{"compound": "ErCo6Ge6", "space_group": "P6/mmm", "method": "r2SCAN", "net moment without 4f moments [μB per formula unit]": 0.00}
{"compound": "HoCrBr6", "space_group": "C2", "method": "r²SCAN+U+rVV10", "net moment without 4f moments [μB per formula unit]": 3, "magnetisation without 4f moments [T]": 0.15}
{"compound": "orthorhombic perovskite DyNiO3", "method": "r²SCAN+U", "remark": "4f levels left out", "net moment without 4f moments [μB per formula unit]": 1, "magnetisation without 4f moments [T]": 0.22, "spin polarisation at Fermi level percent without 4f moments": 100}
{"compound": "Dy3Fe2Si3", "space_group": "Cmcm", "method": "r2SCAN", "net moment without 4f moments [μB per formula unit]": 0.00}
{"compound": "Pr2PuN4", "space_group": "Pbam", "method": "r2SCAN", "net moment without 4f moments [μB per formula unit]": 0.00}
{"compound": "double perovskite NaSm2IrO6", "method": "r2SCAN", "net moment without 4f moments [μB per formula unit]": 0.00}
{"compound": "Sm3NiGaS7", "space_group": "P6_3", "method": "r2SCAN", "net moment without 4f moments [μB per formula unit]": 0.00}
{"compound": "TbTiGe", "space_group": "I4/mmm", "method": "r2SCAN", "net moment without 4f moments [μB per formula unit]": 1.89, "magnetisation without 4f moments [T]": 0.35, "spin polarisation at Fermi level percent without 4f moments": 34}